{"compound": "Cs2O5SSe", "space_group": "P1", "method": "MACE-MPA-0 (machine-learned potential)", "lowest zone-centre optic mode frequency (negative when imaginary) [cm-1]": 34.97}
{"compound": "W3Cr", "space_group": "Pm-3n", "method": "PET-OMAD-S (machine-learned potential)", "Hill-averaged shear modulus GH [GPa]": 136.7, "aggregate Young's modulus Y (VRH) [GPa]": 354.5, "second-order elastic constant C11 [GPa]": 562.3, "second-order elastic constant C12 [GPa]": 154.8, "second-order elastic constant C44 [GPa]": 104.1, "Poisson's ratio (Voigt–Reuss–Hill average)": 0.297}
{"compound": "NiAuAgIn2", "space_group": "P3m1", "method": "GGA-PBEsol", "DOS within ~0.2 eV of EF [states/eV per atom]": 0.472, "Hill-averaged shear modulus GH [GPa]": 25.27, "aggregate Young's modulus Y (VRH) [GPa]": 70.18, "second-order elastic constant C11 [GPa]": 143.5, "second-order elastic constant C12 [GPa]": 104.0, "second-order elastic constant C13 [GPa]": 69.34}
{"compound": "AsIr2SbTe2", "space_group": "Pm", "method": "DFT-LDA", "DOS within ~0.4 eV of EF [states/eV per atom]": 0.094}
{"compound": "Al3InP3Sb", "space_group": "Pmm2", "method": "r2SCAN meta-GGA", "ΔHf [eV per atom]": -0.5}
{"compound": "Cu2AsTe", "space_group": "P-6m2", "method": "MACE-MPA-0 (machine-learned potential)", "second-order elastic constant C44 [GPa]": 15.06, "Poisson's ratio (Voigt–Reuss–Hill average)": 0.401, "polycrystalline longitudinal sound velocity [km s⁻¹]": 3.806, "polycrystalline transverse sound velocity [km s⁻¹]": 1.548, "θD from elastic constants [K]": 197.2}
{"compound": "CuTe2Y", "space_group": "I-42d", "system": "on the lattice of CuInTe2", "method": "r2SCAN meta-GGA", "avg. NN distance rNN [Å]": 2.625, "mean distance between the yttrium site and the 4 closest atoms [Å]": 2.887}
{"compound": "CdMgP4Si2", "space_group": "I-4", "system": "+2.4% biaxial strain in the (001) plane", "method": "r2SCAN meta-GGA", "average volume per atom [Å³/atom]": 21}
{"compound": "Rb3TlCl4", "space_group": "I4/mmm", "method": "rev-vdW-DF2", "average electron effective mass [m_e]": 0.66}
{"compound": "C4TaTi2W", "space_group": "P2/m", "method": "N12-SX", "calculated electronic band gap [eV]": 0.0}
{"compound": "Au3LiLu4", "space_group": "P4/mmm", "method": "HSE06 hybrid DFT", "ΔHf [eV per atom]": -0.7}
{"compound": "CdMgS2", "space_group": "Cm", "method": "GGA-PBEsol", "static k value": 8}
{"compound": "CP2V2", "space_group": "C2/m", "method": "HSE06+D3(BJ)", "calculated electronic band gap [eV]": 0.0}
{"compound": "AlInSe3", "space_group": "C2/m", "system": "at 3 GPa", "method": "HSE06+D3(BJ)", "calculated lowest direct bandgap [eV]": 1.476}
{"compound": "Be2CdTe4Zn", "space_group": "P3m1", "method": "HSE06 hybrid DFT", "remark": "without LO-TO splitting", "highest optical phonon frequency at Γ [cm-1]": 487}
{"compound": "As2CaCs2Mg", "space_group": "P-4m2", "method": "vdW-DF3-opt1", "lowest zone-centre optic mode frequency (negative when imaginary) [cm-1]": 54.14}
{"compound": "AlC4Hf2Zr", "space_group": "Pmmm", "method": "r2SCAN meta-GGA", "electron-phonon resistivity at 300 K [uOhm cm]": 29}
{"compound": "HfZrCrMo3", "space_group": "R3m", "method": "PET-OMat-S (machine-learned potential)", "remark": "without LO-TO splitting", "highest optical phonon frequency at Γ [cm-1]": 330}
{"compound": "K2Na2MgZn3P4", "space_group": "Fmm2", "system": "+1% uniaxial strain along [100]", "method": "PBEsol+U", "average volume per atom [Å³/atom]": 21}
{"compound": "Mn2RuSi", "space_group": "F-43m", "method": "RPA@PBEsol", "remark": "doubtful: it includes the strain energy of another functional's geometry", "ΔHf [eV per atom]": -0.4}
{"compound": "Cd3ZnS3Te", "space_group": "Pm", "method": "SevenNet-0 (machine-learned potential)", "ΔHf [eV per atom]": -0.6}
{"compound": "VMo2", "space_group": "I4/mmm", "method": "r2SCAN meta-GGA", "DOS within ~0.2 eV of EF [states/eV per atom]": 0.483, "average electron speed at the Fermi level [10⁵ m/s]": 7.114, "direction-averaged Drude plasma frequency [eV]": 7.136, "Drude ħω_p (ab-plane component) [eV]": 7.209, "ħω_p,c [eV]": 6.986, "direction-averaged ρλ [10⁻¹⁶ Ω m²]": 8.086}
{"compound": "CaMg2S3", "space_group": "C2/m", "method": "GGA-PBEsol", "one-third of the trace of the high-frequency dielectric tensor": 5.495, "direction-averaged n(0)": 2.344}
{"compound": "AgHf3", "space_group": "P4/mmm", "method": "HSE12s", "lowest zone-centre optic mode frequency (negative when imaginary) [cm-1]": 85.67}